Q: What does r²SCAN+D4 give for a (110)-oriented orthorhombic MgCdTe₂ surface (space group Pmc2₁, No. 26) (15.8 Å film)?
A: The electron affinity (EA) is 3.56 eV.